Simulation summary

Compound	Symmetry	Case	Theory	Result
SrCd2As2	P-3m1	-	r²SCAN+rVV10	share of the heat-carrying phonons' scattering that is by four-phonon collisions at 300 K by the Boltzmann equation in r2SCAN 8 %; lattice thermal conductivity in its best direction at 300 K by the Boltzmann equation in r2SCAN 3.50 W/(m K)
silver gallium sulfide	C222	temperature: 300	r2SCAN meta-GGA	share of the heat-carrying phonons' scattering that is by four-phonon collisions at 300 K by the Boltzmann equation in r2SCAN 30 %; free path beyond which half of the heat is carried at 300 K by the Boltzmann equation in r2SCAN 10.9 nm
α-cadmium chromate	-	temperature: 300	r2SCAN meta-GGA	share of the heat-carrying phonons' scattering that is by four-phonon collisions at 300 K by the Boltzmann equation in r2SCAN 18 %; free path beyond which half of the heat is carried at 300 K by the Boltzmann equation in r2SCAN 29.2 nm
beta-cadmium uranate	-	temperature: 300	r2SCAN meta-GGA	share of the heat-carrying phonons' scattering that is by four-phonon collisions at 300 K by the Boltzmann equation in r2SCAN 8 %; free path beyond which half of the heat is carried at 300 K by the Boltzmann equation in r2SCAN 27.6 nm
TaO2I	Cmcm	temperature: 300	r²SCAN+rVV10	share of the heat-carrying phonons' scattering that is by four-phonon collisions at 300 K by the Boltzmann equation in r2SCAN 12 %; free path beyond which half of the heat is carried at 300 K by the Boltzmann equation in r2SCAN 40.0 nm
KReO4	I41/a	temperature: 300	r2SCAN meta-GGA	share of the heat-carrying phonons' scattering that is by four-phonon collisions at 300 K by the Boltzmann equation in r2SCAN 20 %; free path beyond which half of the heat is carried at 300 K by the Boltzmann equation in r2SCAN 11.2 nm
potassium aurate	Pmmm	temperature: 300	r2SCAN meta-GGA	share of the heat-carrying phonons' scattering that is by four-phonon collisions at 300 K by the Boltzmann equation in r2SCAN 16 %; free path beyond which half of the heat is carried at 300 K by the Boltzmann equation in r2SCAN 19.4 nm
Tl2Cu2TiTe4	C222	temperature: 300	r²SCAN+rVV10	share of the heat-carrying phonons' scattering that is by four-phonon collisions at 300 K by the Boltzmann equation in r2SCAN 30 %; free path beyond which half of the heat is carried at 300 K by the Boltzmann equation in r2SCAN 2.4 nm
AgTaO3	R-3c	temperature: 300	r2SCAN meta-GGA	share of the heat-carrying phonons' scattering that is by four-phonon collisions at 300 K by the Boltzmann equation in r2SCAN 18 %; free path beyond which half of the heat is carried at 300 K by the Boltzmann equation in r2SCAN 5.1 nm
scheelite-type lanthanum arsenate	-	temperature: 300	r2SCAN meta-GGA	share of the heat-carrying phonons' scattering that is by four-phonon collisions at 300 K by the Boltzmann equation in r2SCAN 4 %; free path beyond which half of the heat is carried at 300 K by the Boltzmann equation in r2SCAN 29.5 nm
Al2UO6	P-31m	temperature: 300	r2SCAN meta-GGA	share of the heat-carrying phonons' scattering that is by four-phonon collisions at 300 K by the Boltzmann equation in r2SCAN 2 %; free path beyond which half of the heat is carried at 300 K by the Boltzmann equation in r2SCAN 66.7 nm
BePdS2	P-4m2	-	r2SCAN meta-GGA	share of the heat-carrying phonons' scattering that is by four-phonon collisions at 300 K by the Boltzmann equation in r2SCAN 6 %
BaZrTe3	Pnma	temperature: 300	r2SCAN meta-GGA	share of the heat-carrying phonons' scattering that is by four-phonon collisions at 300 K by the Boltzmann equation in r2SCAN 10 %; free path beyond which half of the heat is carried at 300 K by the Boltzmann equation in r2SCAN 3.7 nm
LuAlCO	P3m1	temperature: 300	r2SCAN meta-GGA	share of the heat-carrying phonons' scattering that is by four-phonon collisions at 300 K by the Boltzmann equation in r2SCAN 4 %; free path beyond which half of the heat is carried at 300 K by the Boltzmann equation in r2SCAN 110.7 nm
La2CuPaO6	P6_3/mmc	temperature: 300	r2SCAN meta-GGA	share of the heat-carrying phonons' scattering that is by four-phonon collisions at 300 K by the Boltzmann equation in r2SCAN 5 %; free path beyond which half of the heat is carried at 300 K by the Boltzmann equation in r2SCAN 71.3 nm
Ca6HgSI6Cl6	R-3	temperature: 300	r2SCAN meta-GGA	share of the heat-carrying phonons' scattering that is by four-phonon collisions at 300 K by the Boltzmann equation in r2SCAN 12 %; free path beyond which half of the heat is carried at 300 K by the Boltzmann equation in r2SCAN 17.5 nm